Computed values

Compound & Functional & Remark & Specific heat capacity in the harmonic approximation at 100 K [J/(g K)] & Specific heat capacity in the harmonic approximation at 150 K [J/(g K)] & Specific heat capacity in the harmonic approximation at 200 K [J/(g K)] & Specific heat capacity in the harmonic approximation at 250 K [J/(g K)] & Specific heat capacity in the harmonic approximation at 300 K [J/(g K)] & Specific heat capacity in the harmonic approximation at 400 K [J/(g K)] \\
\hline
amorphous In₀.₃₃Ga₀.₂₆Sn₀.₂₂Zn₀.₁₉O₁.₅₁₅ & r2SCAN+rVV10 & a learned potential made the glass & 0.181 & 0.263 & 0.326 & 0.373 & 0.408 & 0.451 \\